reaction Ni(CH₂CHCH₂)₂* → Ni(CH₂CHCH₂)* + CH₂CHCH₂* on Ni-terminated δ-Ni₂Si(100) (axes b < a < c) by RPBE//rev-vdW-DF2 (remark: this method puts whole depositions too far uphill) => reaction energy (each species adsorbed separately) -0.67 eV
OH-terminated amorphous HfO₂ (6.7 OH nm⁻²), reaction O-[C6H11]* + MoCl5 → O-MoCl4* + [C6H11]Cl at a full inhibitor layer of 3-hexyne (bound by hexyne + H* → C6H11*; 2.5 per nm²), less one molecule per cell,, in-plane cell area 1.19 nm², pressure of the gas 10 Pa by transition-state theory on rev-vdW-DF2//r2SCAN+rVV10 (remark: not checked against measurements; one patch of a glass that a learned potential made; with estimated vibrations) => log10 of the net rate per site in s⁻¹, ignoring competing reactions (250 °C) -6.2, log10 of the net rate per site in s⁻¹, ignoring competing reactions (400 °C) -5.3, log10 of the net rate per site in s⁻¹, ignoring competing reactions (550 °C) -4.6
diamond cubic silicon in Fd-3m, no. 227, substitutional Cu impurity, charge state -1 by HSE06 (partly with r2SCAN force constants) + T-matrix (remark: not checked against measurements; rough, as its electronic state depends on the k-points; the force constants are rough) => resonant phonon-scattering frequency 2.2 THz
unsupported 5-cation-layer ZrO₂ (-111) slab cleaved from the monoclinic P21/c phase, each face with 1 extra O in peroxide form per 44 Å² surface cell by r2SCAN on r2SCAN+rVV10 geometries (remark: not checked against measurements) => surface energy (mean of both faces, relative to the crystal and free O2 at 0 K) 1.22 J/m2, energy relative to the bulk monoclinic (P21/c) phase and free O2 at 0 K 338.8 meV per cation, energy change from the bare film (per O added as a peroxide, taking up O2, negative if favorable) 0.230 eV, magnitude of the difference between its faces' vacuum levels 0.00 eV
amorphous In-Ga-O with In:Ga = 1:2, Ga atom (bonded to 5 O; 3.61 Å from the defect) at an O vacancy holding two H (charge 0; as two H on metals; the missing O was bonded to 1 In and 2 Ga; nearest metals Ga at 1.9 Å, In at 2.4 Å, In at 3.1 Å, Ga at 3.3 Å and Ga at 3.4 Å) by LAK on r2SCAN geometries (remark: such values missed their lab check; a learned potential made the glass; includes a lasting rearrangement of the glass) => quadrupole coupling C_Q of ⁷¹Ga -13.2 MHz
gas-phase electron–CClBrI collision process yielding the CClI⁺ fragment ion, a neutral Br atom and 2 free electrons by B2GP-PLYP-D3(BJ)//ωB97X-D3(BJ) (remark: not checked against measurements) => thermochemical threshold energy at 0 K 10.85 eV
GeAsSe in Pnna, interstitial Ru by HSE06 (remark: a lower state may be missing; less sure for a partly filled d or f shell; a charge may not be stable; this method missed its lab check) => transition level above valence band (+2/+1) 0.71 eV, transition level below conduction band (+2/+1) 1.60 eV, transition level above valence band (+1/0) 0.89 eV, transition level below conduction band (+1/0) 1.42 eV
Ga₆La in P4/nbm, no. 125, crystal structure from r2SCAN by PBEsol => product ρλ of resistivity and mean free path (constant mean free path, along a) 22.1 ×10⁻¹⁶ Ω m², product ρλ of resistivity and mean free path (constant mean free path, along c) 48.0 ×10⁻¹⁶ Ω m², product ρλ of resistivity and mean free path (constant mean free path, from the conductivity's mean over directions) 27.0 ×10⁻¹⁶ Ω m²
Si(OMe)4 adsorbed on bare Cu(111), coverage 1.14 per nm², intact by r2SCAN+rVV10 => deformation energy of the surface 0.05 eV, deformation energy of the adsorbate 0.16 eV, interaction energy of the deformed adsorbate and surface -1.25 eV, nonlocal dispersion term of the adsorption energy -0.66 eV
amorphous SiO2 with 4.1 OH per nm², band of the bend of OH bonded to Si (mixed with the Si-O stretch of OH bonded to Si; motion of the slab's own bonds; the 4th highest in wavenumber of 4 such; 3 modes per cell), 1.5 nm² cell by HSE06-D3(BJ) (remark: not checked against measurements; one small patch, and a learned potential made the glass; less sure, as it couples to atoms that were held) => infrared intensity (per cell, field normal to the surface) 120 km/mol
β-Si3N4 in P63/m, interstitial Au, charge -2, spin 1/2, about Cs symmetry by HSE06 (remark: this charge is never the stable one) => net spin on all the Au atoms 0.09 electrons, net spin on all the N atoms 0.37 electrons, net spin on all the Si atoms 0.54 electrons
O vacancy with added F near the amorphous HfO₂/amorphous InGaZnO₄ interface, at a depth of 6.3 Å in amorphous InGaZnO₄ from interface 1 by HISS (remark: one site in one model; includes a wider rearrangement of the stack; not checked against measurements) => binding energy (positive if bound) relative to a free F atom (Fermi level at the CBM of amorphous InGaZnO4) 4.61 eV